Calculated properties

Q: What does B3LYP-D4/C-PCM give for the first transition state in the aqueous cleavage of the Ta-N bond of TaO(OH)2-NHTaO(OH)2 (a cluster model of the oxidised surface of a nitride of Ta) by F⁻ (3 further explicit waters, etchant at 1 mol/L, a path on which the metal first binds the new group; at this point: Ta-F forms)?
A: The Ta-N distance (bond to the leaving group) is 2.243 Å, the magnitude of the imaginary frequency is 86 cm-1, the Ta-F distance (forming bond) is 2.818 Å and the angle between the forming bond and the bond to the leaving group is 89 degrees.

Task: estimate the LAK on r²SCAN geometries result for an O atom (bonded to 4 In; 3.89 Å from the defect) at an O vacancy (charge +2; the missing O was bonded to 3 In; nearest metals In at 2.2 Å, In at 2.5 Å, In at 3.1 Å, Ga at 3.5 Å and In at 3.5 Å) in non-crystalline In–Ga–Zn oxide with [In]:[Ga]:[Zn] = 3:1:1 (remark: such values missed their lab check; a learned potential made the glass).
Answer: quadrupole coupling C_Q of ¹⁷O -2.39 MHz

Task: estimate the r2SCAN result for a regular Si-Si bond near the interface of SiO2 on relaxed Si0.5Ge0.5(001) (0.7 Å into the Si0.5Ge0.5 from interface 2, total charge +1, reaction: Si-H-Si → Si-Si + H on a nearby anion) (remark: one path at one site in one model; the products have a lower arrangement; only H's modes are counted; not checked against measurements).
Answer: zero-point correction to the forward barrier (with hydrogen) -0.078 eV, zero-point correction to the forward barrier (with deuterium) -0.055 eV, zero-point correction to the reverse barrier (with hydrogen) -0.169 eV, zero-point correction to the reverse barrier (with deuterium) -0.120 eV, zero-point correction to the reaction energy (with hydrogen) 0.092 eV and zero-point correction to the reaction energy (with deuterium) 0.065 eV

Task: estimate the r2SCAN result for Au substituted at the W position in non-crystalline W36Si14N50 (site-averaged) (remark: not checked against measurements; a learned potential made the glass; some hops differ from the host atom's; only 1 site gave a value; sites were chosen for an easy hop of the host's atom).
Answer: activation energy of the vacancy hop relative to W's own (barrier difference less binding) -0.72 eV

Task: estimate the HSE06 result for interstitial Li adjacent to Cd on the Ga site in wurtzite gallium nitride (P63mc) (charge +1, spin 1/2, about Cs symmetry, nucleus: Ga with 4 N at 1.94 to 1.95 Å, 1.95 Å from the atom with the most spin) (remark: the isotropic part lacks core polarization).
Answer: isotropic ⁶⁹Ga hyperfine coupling a -83.2 MHz and axial ⁶⁹Ga hyperfine coupling b (A∥ = a + 2b) 1.67 MHz

Task: estimate the r2SCAN result for a (0001)-oriented surface of silicon (Si) (P63/mmc) (hexagonal-diamond structure, 19.0 Å slab, relaxed in the 1×1 cell, cut between atomic planes 2.37 Å apart) (remark: may depend on the slab's thickness; may be a surface state).
Answer: depth of the highest filled level below the vacuum level 4.57 eV

Task: estimate the r²SCAN on HSE06 geometries result for Os on the Hf site in m-hafnia (charge -3, spin 1/2, about C1 symmetry, nucleus: O with 1 Os at 1.97 Å and 2 Hf at 1.98 to 2.10 Å, 1.97 Å from the atom with the most spin) (remark: this charge is never the stable one; in a test radical the isotropic part was over 25% off the all-electron value).
Answer: isotropic ¹⁷O hyperfine coupling a -10.6 MHz and axial ¹⁷O hyperfine coupling b (A∥ = a + 2b) -10.7 MHz

Task: estimate the PBEsol on HSE06 geometries result for a substitutional Pt dopant in cubic diamond (carbon) (charge -2, spin 1, about C3v symmetry, nucleus: C with 4 C at 1.51 to 1.55 Å, 4.01 Å from the atom with the most spin, mean of 3 alike) (remark: the ground state is unsure).
Answer: isotropic ¹³C hyperfine coupling a 10.1 MHz, axial ¹³C hyperfine coupling b (A∥ = a + 2b) 0.86 MHz and net spin on the atom (in its Voronoi cell) 0.015 electrons

Task: estimate the rev-vdW-DF2 result for the band of the antisymmetric N-C stretch of CH3 bonded to N (3 modes per cell) at the reacting site after the step S-H* + Hf(NMe2)4 → S-Hf(NMe2)3* + HNMe2 on Ge(100)-(2×1):H,SH (one of each per dimer, SH at the same end of every dimer in a row) (lateral cell size 1.3 nm²) (remark: the product may have lower forms).
Answer: mean length of the stretching bonds 1.453 Å

Q: What does HSE06 give for Be on the Si site adjacent to As on the Si site in 4H-silicon carbide (lowest-energy configuration for each charge state) (remark: its two charges lie on unlike sites or axes; not checked against measurements)?
A: The transition level above valence band (0/-1) is 0.78 eV, the pressure coefficient of the transition level's height above the valence band (0/-1) is -4 meV/GPa and the pressure coefficient of the transition level's depth below the conduction band (0/-1) is 6 meV/GPa.

Q: What does PBEsol on rescaled r²SCAN geometries give for Cl hopping between interstitial positions in titanium diboride (TiB2) (P6/mmm) (remark: not checked against measurements; the barrier for three-dimensional diffusion is at rougher settings; one hop wasn't confirmed by a DFT saddle, so a barrier may be higher)?
A: The migration barrier for diffusion in three dimensions (without zero-point energy) is 2.27 eV and the migration barrier for diffusion in three dimensions (with zero-point energy from r2SCAN) is 2.25 eV.

Task: estimate the HSE06 on r²SCAN+rVV10 geometries result for zinc and zirconium co-doped GaN, hexagonal BN-like polymorph with planarity enforced, 16.7% and 16.7% of cation sites respectively (film constrained in plane to the (0001) net of the wurtzite phase, equibiaxial strain +2%, alloy modeled by one Ga32Zn8Zr8N48 SQS) (remark: this method missed its lab check).
Answer: calculated band gap (counting any defect levels) 2.51 eV

Q: What does r²SCAN ΔSCF on r²SCAN+rVV10 geometries give for a Cl atom (bonded to W, and to 2 Rh of the surface; one of 2 alike) of intact adsorbed WCl6 on clean Rh(111) (adsorption density 1.01 nm⁻²) (remark: not checked against measurements; at best metastable, as a reacted form is lower)?
A: The core-level Cl 2p3/2 binding-energy shift (relative to Cl bonded to W in gaseous WCl6, after adding the adsorbate-free surface's work function) is -1.54 eV, the initial-state part of the Cl 2p3/2 shift (relative to Cl bonded to W in gaseous WCl6, after adding the adsorbate-free surface's work function) is 0.99 eV and the final-state (screening) part of the Cl 2p3/2 shift (relative to Cl bonded to W in gaseous WCl6, after adding the adsorbate-free surface's work function) is -2.53 eV.

Task: estimate the r2SCAN result for N on O's site next to Si on Y's site in cubic Y2O3 (Ia-3) (charge +2, on the Y site with 6 O at 2.25 to 2.33 Å).
Answer: Bader charge of Y (one atom 3.8 Å from the defect's centre) 2.21 e, Bader charge of Y (one atom 3.9 Å from the defect's centre) 2.21 e, Bader charge of O (one atom 4.6 Å from the defect's centre) -1.47 e and Bader charge of O (one atom 4.7 Å from the defect's centre) -1.47 e

Task: estimate the optB88-vdW//rev-vdW-DF2 result for Ni(CH3CH(CH2)NC(CH3)NCH(CH3)CH3) adsorbed on Ni/Si-terminated NiSi(010) (axes b < a < c) (remark: the same calculation in rev-vdW-DF2 missed its lab check).
Answer: formation energy (against Ni(s), CH4(g), NH3(g) and H2(g)) 3.91 eV

Task: estimate the HSE06 on r²SCAN geometries result for an O atom (bonded to 2 In and 1 Ga; 2.60 Å from the defect) at an O vacancy holding two H (charge +2; as one H on metal and a hydroxyl; the missing O was bonded to 2 In and 2 Ga; nearest metals Ga at 1.9 Å, Ga at 2.4 Å, In at 2.5 Å, In at 3.0 Å and In at 3.4 Å) in non-crystalline In–Ga–Zn oxide with [In]:[Ga]:[Zn] = 2:3:1 (remark: such values missed their lab check; a learned potential made the glass).
Answer: quadrupole coupling C_Q of ¹⁷O 6.46 MHz

Task: estimate the r2SCAN result for Al-site-doped AlN (P63mc, [Ge]/([Ge]+[Al]) = 6.25%, N_Ge = 3.0×10²¹ cm⁻³) (periodically repeated neutral impurity with 3m point symmetry, at the pure host's r2SCAN lattice constants) (remark: not checked against measurements).
Answer: mean nearest-neighbor distance of Ge 1.993 Å, shortest nearest-neighbor distance of Ge 1.977 Å, longest nearest-neighbor distance of Ge 2.042 Å, displacement of Ge from the lattice site 0.02 Å and mean nearest-neighbor distance of the replaced atom in the undoped host 1.891 Å

Task: estimate the r²SCAN+rVV10 result for the reaction H* + H* → H2(g) (recombinative desorption) at two bonded surface atoms (B-H and N-H) on otherwise clean GaN(10-10) (1.32 nm² cell).
Answer: H-H distance at the transition state (a bond that the reaction forms) 0.97 Å, B-H distance at the transition state (a bond that the reaction breaks) 1.46 Å, N-H distance at the transition state (a bond that the reaction breaks) 1.46 Å and lower bound on the transition state's imaginary frequency 1352 cm-1

Q: What does DD-PBE0 on HSE06 geometries give for Ta on the Si site in zinc-blende Si0.5Ge0.5 (an ordered alloy, charge 0, spin 1/2, about D2d symmetry, nucleus: Ge with 4 Si at 2.40 Å, 8.21 Å from the atom with the most spin, mean of 8 alike)?
A: The net spin on the atom (in its Voronoi cell) is 0.001 electrons.

Task: estimate the r²SCAN+rVV10//rev-vdW-DF2 result for SiF2 on Si-terminated HfSi(210) (b < c < a setting) (remark: the same calculation in rev-vdW-DF2 missed its lab check on binding energies).
Answer: harmonic free energy of adsorption at 10 Pa (200 °C) -0.93 eV, harmonic free energy of adsorption at 10 Pa (300 °C) -0.68 eV and harmonic free energy of adsorption at 10 Pa (400 °C) -0.42 eV

Task: estimate the RPBE on r²SCAN geometries result for Ca diffusion via vacancies in divanadium nitride (V2N) (P-31m) (substitutional on the V site, paired with a V vacancy, chemical potentials limited by the elemental phases or spontaneous vacancy formation, competing compounds neglected) (remark: the same calculation in r2SCAN missed its lab check; diffusion in real samples may be far faster).
Answer: activation energy of diffusion with equilibrium vacancies (V-rich) 4.56 eV and activation energy of diffusion with equilibrium vacancies (N-rich) 3.29 eV

Task: estimate the HSE06 on r²SCAN geometries result for α-Ga2O3 (R-3c) with Ta/(Ta+Ga) = 6.25% (2.6×10²¹ cm⁻³) (periodically doped with neutral impurities, r2SCAN cell parameters from before doping, excluding SOC) (remark: not checked against measurements; dopant states pin the Fermi level, so the carrier count is an estimate).
Answer: Fermi level above the conduction band edge 0.455 eV

Task: estimate the HSE06-D3(BJ)//r²SCAN+rVV10 result for the etch step (*N)3SiF + H(g) → (*N)2SiF• + *NH (H• breaking the Si-N back bond, from the N side) on a-Si3N4 (4.3 F nm⁻², 4.3 NH nm⁻²) (initial bond lengths at the reacting Si: Si–F 1.58, Si–N 1.73, 1.77 and 1.80 Å, cleaved bond 1.73 Å, 1.16 nm² supercell) (remark: one patch of a glass that a learned potential made; one site of one small amorphous model; the surface is metastable, as it has a lower form).
Answer: calculated gap of the thin slab with its surface states (before the step) 4.96 eV, highest occupied level of the slab (before the step, relative to vacuum) -6.93 eV and lowest unoccupied level of the slab (before the step, relative to vacuum) -1.96 eV

Q: What does rev-vdW-DF2 give for Al(dmap)I adsorbed on Al/Cu-terminated η2-CuAl(001) (axes b < c < a) (dmap: 1-dimethylamino-2-propoxide)?
A: The net Bader charge on the adsorbate is -0.70 e, the work function change on adsorption (one adsorbate per 1.23 nm²) is -1.40 eV and the highest harmonic wavenumber of the adsorbate is 3048 cm-1.